- bare Pt(111) slab, one impact of a neutral 6.8 eV Xe atom, incident at 45° from the normal, on a line that passes 1.69 Å from Pt at the top and 0.41 Å from Pt at the top, slab at 0 K, depths below the host's highest atom, negative above it: r2SCAN molecular dynamics (remark: one trajectory, not a mean) projectile depth in the 1.3 fs snapshot -4.27 Å, projectile depth in the 24 fs snapshot -3.76 Å, projectile depth in the 44.4 fs snapshot -3.30 Å, projectile depth in the 64.8 fs snapshot -2.84 Å, projectile depth in the 85.6 fs snapshot -2.39 Å, projectile depth in the 104 fs snapshot -2.10 Å
- solid Ti(C5Me5)(C3H3N2)3 (C3H3N2 has SMILES c1cn[n-]c1), molecular crystal, space group C2/c, 4 formula units per primitive cell: rev-vdW-DF2 (remark: this method missed its lab check on differences between like compounds; this functional's sublimation energies depend on the pseudopotentials) static-lattice sublimation energy 143.6 kJ/mol, enthalpy of sublimation at 298 K, estimated as the static sublimation energy minus 2RT 138.6 kJ/mol, cohesive energy of the crystal relative to unrelaxed molecules 150.7 kJ/mol, molecular relaxation energy (gas-phase minimum minus isolated molecule at its crystal geometry) -7.1 kJ/mol
- the gas-phase protolysis Al(C2H5)3 + N2H4 → Al(NH2NH)(C2H5)2 + C2H6: ωB97X-D3(BJ) entropy of activation at 298 K and 1 bar (singlet pathway, from separated reactants) -175.4 J/(mol K), zero-point energy correction to the activation enthalpy from separated reactants (singlet pathway) -2.4 kJ/mol
- Cu on N's site in free-standing monolayer h-BN: r2SCAN+rVV10 + spin-orbit coupling (remark: such values missed their lab check) (+2/+1) thermodynamic transition level above the valence band edge -1.22 eV, (+2/+1) charge transition level relative to the vacuum level -7.26 eV, (+1/0) thermodynamic transition level above the valence band edge 1.16 eV, (+1/0) charge transition level relative to the vacuum level -4.88 eV, acceptor ionization energy (0/-1) 4.43 eV, (0/-1) charge transition level relative to the vacuum level -1.61 eV
- interstitial vanadium inside the layer in free-standing monolayer 2H-MoTe2: rev-vdW-DF2 (remark: not checked against measurements) E_f(q = 0), μ_V = μ(bcc V) 1.03 eV
- amorphous In2O3 (a-In2O3), In atom (bonded to 6 O; 3.88 Å from the defect) at an O vacancy (charge 0; the missing O was bonded to 3 In; nearest metals In at 1.5 Å, In at 1.8 Å, In at 3.0 Å, In at 3.6 Å and In at 3.7 Å): HSE06 on r2SCAN geometries (remark: such values missed their lab check, which had only other elements; a learned potential made the glass) ¹¹⁵In NMR quadrupolar coupling parameter C_Q 120 MHz
- gas-phase reaction Rh(Me-amd)(CO)2 → Rh(CO)2 + Me-amd, Me-amd: N,N'-dimethylacetamidinato: PBE0-D3(BJ) (remark: not checked against measurements) bond strength as the dissociation enthalpy at T = 298 K 363.1 kJ/mol, ΔS_rxn at 298 K and 1 bar 196 J/(mol K)
- zinc substituting for tin in a free-standing black-phosphorus-like puckered SnSe monolayer: r2SCAN+rVV10 (remark: not checked against measurements) formation energy when neutral (from hcp Zn and α-Sn) -0.14 eV
- orthorhombic Ru2Si (Pnma), freestanding (001) thin film (t = 0.62 nm), 10 atomic layers, both faces Si-terminated and cut 0.24 Å above the next Ru layer, 300 K, current along [010]: RPBE on rescaled r2SCAN geometries (remark: not checked against measurements) G_ball/W (ΔE_F = -0.2 eV) 5.76 G₀/nm, G_ball/W (ΔE_F = -0.1 eV) 4.77 G₀/nm, G_ball/W (ΔE_F = +0.1 eV) 6.16 G₀/nm, G_ball/W (ΔE_F = +0.2 eV) 6.61 G₀/nm
- OSG (SiCOH) with two methyl groups per three Si atoms (modeled as Si27C18O45H54), reaction Si-CH3 + HBr → Si-Br + CH4 of one molecule with one Si-CH3 bond, at one 1.85 Å bond picked for a low transition state, with the attacked Si bonded to 3 O and 1 C, and the leaving C to 3 H and 1 Si at angles of 110°, 111° and 112° to the bond, at the transition state: r2SCAN+rVV10 (remark: the glass is a bond-switching model) QTAIM charge of the attacked Si center 3.16 e, Bader charge q(C) of the leaving atom -0.30 e, Bader charge of the molecule-derived Br -0.70 e, q_Bader(transferred H) -0.02 e
- Ru substituting for Pt in free-standing monolayer 1T-PtSe2: rev-vdW-DF2 (remark: a lower bound, as the guest's own compounds aren't counted; not checked against measurements) defect formation energy in the neutral charge state, Pt-rich limit, hcp Ru reference 1.38 eV, defect formation energy in the neutral charge state, Se-rich limit, hcp Ru reference 0.50 eV
- InGaZnO4 (P2/m), Hf on In's site next to a vacancy of In, with its cations ordered, in its lowest form at each charge: HSEsol (remark: not checked against measurements) lowest diagonal component of the elastic dipole tensor in its principal axes, for charge state -2 and a Fermi level at the valence band edge (positive if it swells the crystal) -2.0 eV, middle eigenvalue of the elastic dipole tensor, charge state -2, E_F at the valence band maximum (positive for lattice expansion) 0.4 eV, largest elastic dipole eigenvalue at charge -2, Fermi energy at the valence-band maximum (positive if the lattice expands) 0.9 eV
- diffusion of the Si vacancy along the metastable form of the coincidence interface of C54 TiSi2(001) with N-terminated wurtzite AlN(000-1), matched at 4:9 surface cells, rotated by 0.1°, AlN strained by 2.5% and 1.9%, with a the shortest axis and c the longest: RPBE (remark: the same calculation in r2SCAN missed its lab check; an idealized interface; may depend on the cell's width; the clean interface may be only metastable) [110] migration barrier 2.03 eV, in-plane diffusion barrier ⊥ [110] 2.03 eV, migration barrier along the easiest direction, referenced to bulk 1.62 eV, migration barrier in the easiest direction minus the bulk's, plus the segregation energy -0.66 eV
- tetragonal moly disilicide (I4/mmm), C11b structure, in biaxial tension in (100), equal strains in the plane, free along its normal: r²SCAN stiffness of the softest long-wavelength acoustic mode at 6% biaxial strain 121.4 GPa, stiffness of the softest long-wavelength acoustic mode at 8% biaxial strain 87.3 GPa
- a free-standing (100) film of 6 cation layers cut from polar orthorhombic (Pca21) ZrO2, polar axis c, in-plane lattice relaxed, with areas as cut, bare: r2SCAN+rVV10 (remark: not checked against measurements; the film left that phase as it relaxed, and what it became depends on the search) separation of cation layers 1 and 2 (layer 1 outermost, mean of the two faces) 2.475 Å, separation of cation layers 2 and 3 (layer 1 outermost, mean of the two faces) 2.754 Å, separation of cation layers 3 and 4 (layer 1 outermost, mean of the two faces) 2.464 Å
- baddeleyite-type hafnium dioxide, Hf self-interstitial, charge -1, spin 1/2, about C1 symmetry, nucleus: Hf with 7 O at 2.08 to 2.32 Å and 1 Hf at 2.61 Å, 2.61 Å from the atom with the most spin: DD-PBE0 on HSE06 geometries Voronoi spin population of the atom 0.129 electrons